Computed values

We ran ωB97M-V//ωB97X-D3(BJ) on the gas-phase reaction MoOCl(NH2)⁻ → MoO(NH2) + Cl⁻ (remark: not checked against measurements) and found that its energy of dissociation at 0 K is 2.44 eV.
When a free-standing wurtzite (P6_3mc) ZnO(11-20) slab with 5 cation layers (clean slab) is calculated with HSE06 on r²SCAN+rVV10 geometries (remark: not checked against measurements), the surface energy per unit area (mean of both faces) is 1.04 J m-2, the excess energy over wurtzite bulk (P63mc) is 379.2 meV per cation and the size of the vacuum-level shift from one face to the other is 0.00 eV.
We ran HSE on the V_O-2H complex in a-InGaZnO with In:Ga:Zn = 3:2:1 (averaged over sites) (remark: a learned potential made the glass; not checked against measurements; in r2SCAN it would probably ionise first at some sites; a larger cell would probably lower r2SCAN's barrier at some sites) and found that its minimum elementary-step reaction barrier from two metal-coordinated H to H2 (defect charge 0) is 1.33 eV.
We ran ωB97X-D3(BJ) on the vapor-phase conversion of RhCl(CO) into RhH(CH3O)Cl(CO) via CH3OH oxidative addition and found that its Δ‡S at 298 K and 1 bar (triplet path, vs. separated reactants) is -132.4 J/(mol K) and its ΔZPE‡ relative to separated reactants (triplet path) is -11.6 kJ mol⁻¹.
We ran PBEsol (partly with r²SCAN force constants) + T-matrix and Boltzmann transport on Bi_Si in 3C-carborundum (1×10²⁰ cm⁻³ of defects in the +1 charge state, neglecting phonon-carrier scattering) (remark: the same calculation in r2SCAN missed its lab check on dopants that give free carriers; the defect's scattering is probably a little low; from a small supercell, whose images affect the defect strongly) and found that its LTC at 300 K with the defect modelled solely by changes in interatomic force constants is 341 W/m-K.
When gaseous MoFCl3⁺ (doublet, cation of: trichlorofluoromolybdenum) is calculated with ωB97X-D3(BJ), the charge on the Mo atom from Hirshfeld population analysis (HPA) is 0.91 e, the charge on the F atom from Hirshfeld population analysis (HPA) is -0.12 e, the Hirshfeld charge per Cl atom is 0.07 e, the unpaired spin population on molybdenum from Hirshfeld analysis is 0.74, the unpaired spin population on fluorine from Hirshfeld analysis is 0.03 and the minimum Hirshfeld spin population on any Cl atom is 0.04.
When V_O near the a-Al2O3/a-InGaZn4O7 interface (interface 2, depth 3.8 Å into a-InGaZn4O7, CN(Ga) = 1, CN(In) = 1, CN(Zn) = 1) is calculated with HSE (remark: one site in one model), the spin-only total magnetic moment of the supercell, charge state +1 is 1 μ_B, the smallest Ga-In spacing across the vacancy for defect charge +1 is 3.52 angstrom and the largest Hirshfeld-projected spin on any one atom, an In atom, charge state +1 is 0.42 μ_B.
When gaseous AlF2(NH2) (name: amidodifluoroaluminium) is calculated with ωB97M-V//ωB97X-D3(BJ), the ionization energy without geometry relaxation is 10.80 eV.
When the dissociative attachment process e + IrO2F2 → O + IrOF2⁻ in the gas phase is calculated with r²SCAN-D4//ωB97X-D3(BJ) (remark: not checked against measurements), the thermodynamic energy threshold E_thr at 0 K is 0.93 eV.
We ran PBE0-D3(BJ)//ωB97X-D3(BJ) on GeH2(SH)⁺ formation from gas-phase GeH3(SH) (e⁻ + GeH3(SH) → GeH2(SH)⁺ + H + 2e⁻) (remark: not checked against measurements) and found that its thermodynamic energy threshold E_thr at 0 K is 10.68 eV.
When platinum interstitial migration in tungsten silicide in I4/mmm is calculated with RPBE on r²SCAN geometries (remark: not checked against measurements; may not be converged with the cell's size), the dissolution energy of Pt at the rate-limiting saddle point (reference: bulk platinum) is 7.34 eV.
When anatase TiO2(001) bearing 4.7 terminal OH groups per nm², after uptake of 0.8 HF per nm² (lateral cell area of 1.28 nm²) is calculated with r²SCAN+rVV10 (remark: a rebuilt layer, which a real surface needn't reach), the number of broken back bonds per cell is 1.